crystal  symmetry  functional  remark  average distance from the Ag site to its 4 nearest neighbors [Å]
KAgZn3O4  Cm  r2SCAN  -  2.386
silver metavanadate (AgVO3)  Cm  PBEsol  -  2.265
Ag2ZnIn2Se4S  Cm  PBEsol  -  2.576
CrAgTe4  P2/m  r2SCAN  not the ground state  2.725